First-principles data

We ran r2SCAN+rVV10 on the reaction Se-Se + H2 → Se-H + H-Se of one molecule with one Se-Se bond in non-crystalline As2Se3 (at one typical 2.36 Å bond, attacked Se bonded to 1 Se and 1 As, leaving Se bonded to 1 Se and 1 As at 108° to the bond) (remark: a learned potential made the glass; other bonds change too) and found that its transition-state ΔZPE with respect to the free molecule and the bare glass is 0.09 eV.
We ran r2SCAN+rVV10 on the reaction Se-Se + H2S → Se-SH + H-Se of one molecule with one Se-Se bond in amorphous GeSe2 (at one 2.34 Å bond picked for a low transition state, with the attacked Se bonded to 1 Se and 1 Ge, and the leaving Se to 1 Se and 1 Ge at an angle of 102° to the bond) (remark: a learned potential made the glass; other bonds change too) and found that its transition-state ΔZPE with respect to the free molecule and the bare glass is 0.00 eV.
We ran r2SCAN+rVV10 on the reaction Si-O + H2S → Si-SH + H-O of one molecule with one Si-O bond in low-k organosilicate glass (SiCOH) with a 1:1 CH3:Si ratio (Si22C22O33H66 supercell) (at one 1.65 Å bond selected for a low product energy, attacked Si coordinated by 3 O and 1 C, leaving O by 2 Si, Si–O–Si angle 128°) (remark: the glass is a bond-switching model; rough, as the saddle's unstable mode wasn't resolved) and found that its transition-state ΔZPE with respect to the free molecule and the bare glass is 0.09 eV.
When the etch step (*N)2(*NH)Si(OH) + HF(g) + NH3(g) → (*N)2(*NH)SiF + H2O(g) + NH3(g) (HF replacing OH, with NH3 as the proton's relay) on OH/NH-terminated β-Si3N4(0001) (6.0 OH/nm², 6.0 NH/nm²) (in-plane cell area of 1.50 nm²) is calculated with r2SCAN+rVV10 (remark: the saddle covers only a later part of the step; the surface is metastable, as it has a lower form), the zero-point energy correction to the TS energy with respect to the isolated reactants is 0.17 eV.